formula, case, method, remark, solute energy relative to that at its most favourable site in bulk Ir (negative values indicate a segregation tendency) [eV]
interstitial C at the asymmetric 52.2° grain boundary (3 -4 0)/(2 -11 10) (Σ75) in fcc Ir, "site ranked 145 of 160 from the most stable by a learned potential, 0.9 solute atoms per nm²", RPBE, not checked against measurements; it moved off that site as it relaxed, -1.09